Sc$_{2}$MgHg (Fm-3m, #225) was studied in r2SCAN, where its absorption cross section per unit volume of a small sphere in water from 400 to 700 nm equals 19 μm²/μm³ and its absorption cross section per unit volume of a small sphere in water from 700 to 1350 nm equals 7.5 μm²/μm³. Ti$_{2}$NbNi (P4/mmm, #123) was studied in r2SCAN, where its absorption cross section per unit volume of a small sphere in water from 400 to 700 nm equals 13 μm²/μm³ and its absorption cross section per unit volume of a small sphere in water from 700 to 1350 nm equals 3.7 μm²/μm³. Sc$_{6}$C$_{2}$Bi$_{3}$ (I4/mmm, #139) was studied in r2SCAN, where its absorption cross section per unit volume of a small sphere in water from 400 to 700 nm equals 9.9 μm²/μm³ and its absorption cross section per unit volume of a small sphere in water from 700 to 1350 nm equals 5.4 μm²/μm³. Within r2SCAN, BaCuAl (Pnma, #62) is found to have an absorption cross section per unit volume of a small sphere in water from 400 to 700 nm of 24 μm²/μm³ and an absorption cross section per unit volume of a small sphere in water from 700 to 1350 nm of 5.9 μm²/μm³. LaNiAl4 (Pmma) was studied in r2SCAN, where its absorption cross section per unit volume of a small sphere in water from 400 to 700 nm equals 12 μm²/μm³ and its absorption cross section per unit volume of a small sphere in water from 700 to 1350 nm equals 3.9 μm²/μm³. Within r2SCAN, Zr8Co2Rh (C2/m) is found to have an absorption cross section per unit volume of a small sphere in water from 400 to 700 nm of 12 μm²/μm³ and an absorption cross section per unit volume of a small sphere in water from 700 to 1350 nm of 3.9 μm²/μm³. Within r2SCAN, Cu6InGe (P-6m2) is found to have an absorption cross section per unit volume of a small sphere in water from 400 to 700 nm of 23 μm²/μm³ and an absorption cross section per unit volume of a small sphere in water from 700 to 1350 nm of 3.7 μm²/μm³. Within r2SCAN, Sc2RhAu6 (C2/m) is found to have an absorption cross section per unit volume of a small sphere in water from 400 to 700 nm of 14 μm²/μm³ and an absorption cross section per unit volume of a small sphere in water from 700 to 1350 nm of 5.5 μm²/μm³. Hf$_{5}$Ru$_{6}$Sb (Immm, #71) was studied in r2SCAN, where its absorption cross section per unit volume of a small sphere in water from 400 to 700 nm equals 8.9 μm²/μm³ and its absorption cross section per unit volume of a small sphere in water from 700 to 1350 nm equals 2.9 μm²/μm³. BaSr$_{2}$Au$_{4}$ (Immm, #71) was studied in r2SCAN, where its absorption cross section per unit volume of a small sphere in water from 400 to 700 nm equals 28 μm²/μm³ and its absorption cross section per unit volume of a small sphere in water from 700 to 1350 nm equals 10 μm²/μm³. Within r²SCAN+U, Cu$_{2}$MnSbO$_{4}$ (P-3m1, #164) is found to have an absorption cross section per unit volume of a small sphere in water from 400 to 700 nm of 9.7 μm²/μm³ and an absorption cross section per unit volume of a small sphere in water from 700 to 1350 nm of 5.7 μm²/μm³. LiV$_{4}$Ru$_{5}$ (P4/mmm, #123) was studied in r2SCAN, where its absorption cross section per unit volume of a small sphere in water from 400 to 700 nm equals 6.8 μm²/μm³ and its absorption cross section per unit volume of a small sphere in water from 700 to 1350 nm equals 2.7 μm²/μm³. rock-salt ScS (Fm-3m) was studied in r2SCAN, where its absorption cross section per unit volume of a small sphere in water from 400 to 700 nm equals 58 μm²/μm³ and its absorption cross section per unit volume of a small sphere in water from 700 to 1350 nm equals 3.3 μm²/μm³. Ag3Zn (I4/mmm) was studied in r2SCAN, where its absorption cross section per unit volume of a small sphere in water from 400 to 700 nm equals 29 μm²/μm³ and its absorption cross section per unit volume of a small sphere in water from 700 to 1350 nm equals 0.49 μm²/μm³. Within r2SCAN, Y3IrGa3Ge2 (P-62m) is found to have an absorption cross section per unit volume of a small sphere in water from 400 to 700 nm of 9.1 μm²/μm³ and an absorption cross section per unit volume of a small sphere in water from 700 to 1350 nm of 2.3 μm²/μm³. Ca$_{2}$LaGaO (P4/mmm, #123) was studied in r2SCAN, where its absorption cross section per unit volume of a small sphere in water from 400 to 700 nm equals 20 μm²/μm³ and its absorption cross section per unit volume of a small sphere in water from 700 to 1350 nm equals 5.6 μm²/μm³.